DFT results

Ge₃C in P4̄m2 / DFT-PBEsol / density of states within about 0.2 eV of the Fermi level: 0.111 states/eV per atom / shear modulus (Hill average): 64.41 GPa / Young's modulus (Hill average): 159.5 GPa / elastic constant C11: 175.8 GPa / elastic constant C12: 59.62 GPa / elastic constant C13: 65.30 GPa
Mo₃Al₅ in P4/mmm / DFT (LDA) / density of states within about 0.2 eV of the Fermi level: 0.679 states/eV per atom